First-principles data

With CCSD(T)//ωB97X-D3(BJ), we obtain for the gas-phase dissociative electron attachment e⁻ + IrCl(PF3) → IrCl⁻ + PF3 (remark: not checked against measurements; a ground state's spin is unsure) a thermochemical threshold energy at 0 K of 0.44 eV.
With ωB97M-V//ωB97X-D3(BJ), we obtain for the gas-phase ion-pair formation e⁻ + Zr(tBu)Cl3 → ZrCl3⁻ + tBu⁺ + e⁻ (remark: not checked against measurements; a ground state's spin is unsure) a thermochemical threshold energy at 0 K of 7.80 eV.
Calculations on CFClBr⁺ formation from gas-phase CFClBrI (e⁻ + CFClBrI → CFClBr⁺ + I + 2e⁻) with CCSD(T)//ωB97X-D3(BJ) yield a thermochemical threshold energy at 0 K of 9.95 eV.
Calculations on AsHBr⁺ formation from gas-phase AsHBr₂ (e⁻ + AsHBr₂ → AsHBr⁺ + Br + 2e⁻) with ωB97M-V//ωB97X-D3(BJ) (remark: not checked against measurements) yield a thermochemical threshold energy at 0 K of 11.23 eV.
With B2GP-PLYP-D3(BJ)//ωB97X-D3(BJ), we obtain for the gas-phase dissociative electron attachment e⁻ + GeH2(OH)2 → GeH(OH)2 + H⁻ (remark: not checked against measurements) a thermochemical threshold energy at 0 K of 2.94 eV.
Calculations on the dissociative attachment process e + BOCl₂ → O⁻ + BCl₂ in the gas phase with CCSD(T)//ωB97X-D3(BJ) (remark: not checked against measurements) yield a thermochemical threshold energy at 0 K of 4.34 eV.
Calculations on the dissociation of gas-phase AlCl₃(CO) on electron capture into neutral Cl and a loose fragment complex of overall formula AlCl₂(CO)⁻ with ωB97M-V//ωB97X-D3(BJ) (remark: not checked against measurements) yield a thermochemical threshold energy at 0 K of 2.94 eV.
With B2GP-PLYP-D3(BJ)//ωB97X-D3(BJ), we obtain for the gas-phase reaction e + Ta(NH₂)₄ → NH₂⁺ + Ta(NH₂)₃ + 2e (remark: not checked against measurements) a thermochemical threshold energy at 0 K of 15.02 eV.
With r2SCAN-D4//ωB97X-D3(BJ), we obtain for the gas-phase dissociative ionization e⁻ + n-C3F7OCH3 → CF3CF2CF2OCH2 + H⁺ + 2 e⁻ (parent molecule: heptafluoropropyl methyl ether) a thermochemical threshold energy at 0 K of 17.67 eV.
Calculations on the gas-phase dissociative electron attachment e⁻ + FeI2(CO)2 → FeI(CO)2⁻ + I with PBE0-D3(BJ)//ωB97X-D3(BJ) (remark: not checked against measurements; a ground state's spin is unsure) yield a thermochemical threshold energy at 0 K of -0.10 eV.
With B2GP-PLYP-D3(BJ)//ωB97X-D3(BJ), we obtain for the gas-phase dissociative electron attachment e⁻ + GaCpMe2 → GaMe2 + Cp⁻ (remark: not checked against measurements) a thermochemical threshold energy at 0 K of 1.22 eV.
Calculations on the gas-phase dissociative electron attachment e⁻ + Rh(hfac)(CO) → Rh(hfac)⁻ + CO (hfac: hexafluoroacetylacetonato) with PBE0-D3(BJ)//ωB97X-D3(BJ) (remark: not checked against measurements) yield a thermochemical threshold energy at 0 K of 0.50 eV.
With ωB97M-V//ωB97X-D3(BJ), we obtain for the gas-phase reaction e + AlH₂(NH₃) → NH₃⁺ + AlH₂ + 2e (remark: not checked against measurements) a thermochemical threshold energy at 0 K of 11.04 eV.
Calculations on the gas-phase dissociative electron attachment e⁻ + TaMeCl4 → TaMeCl3⁻ + Cl with r2SCAN-D4//ωB97X-D3(BJ) (remark: not checked against measurements; a ground state's spin is unsure) yield a thermochemical threshold energy at 0 K of 2.68 eV.
Calculations on the gas-phase dissociative ionization e⁻ + ScCl2(OiPr) → ScCl(OiPr) + Cl⁺ + 2 e⁻ with B2GP-PLYP-D3(BJ)//ωB97X-D3(BJ) (remark: not checked against measurements) yield a thermochemical threshold energy at 0 K of 18.16 eV.
With PBE0-D3(BJ)//ωB97X-D3(BJ), we obtain for the gas-phase dissociative electron attachment e⁻ + MgCp(SMe) → MgCp⁻ + SMe (remark: not checked against measurements) a thermochemical threshold energy at 0 K of 2.24 eV.